Calculated properties

When a kink in the B step (close-packed, with a triangular microfacet) on the (111) surface of Cu (Fm-3m) (unreconstructed, from the vicinal (17 19 9) surface with kinks 11.4 Å apart and terraces 7.3 Å wide) is calculated with RPBE on rescaled PBEsol geometries (remark: the same calculation in r2SCAN+rVV10 missed its lab check; not converged with the slab's thickness or the k-mesh), the kink energy is 107 meV, the estimated mean separation of thermally excited kinks (25 °C, independent-kink approximation) is 8.3 nm, the estimated mean separation of thermally excited kinks (200 °C, independent-kink approximation) is 2.0 nm and the estimated mean separation of thermally excited kinks (400 °C, independent-kink approximation) is 1.0 nm.
When a kink in a step parallel to the [010] direction on the (100) facet of TiN (titanium nitride) (Fm-3m) (unreconstructed, from the vicinal (21 -1 5) surface with kinks 10.5 Å apart and terraces 8.8 Å wide, mean of its two sorts of kink) is calculated with r2SCAN+rVV10 on rescaled PBEsol geometries (remark: this method missed its lab check; a single point with large forces left, so relaxing it would change the energy; run without spin, though a magnetic state lies lower), the kink energy is 456 meV.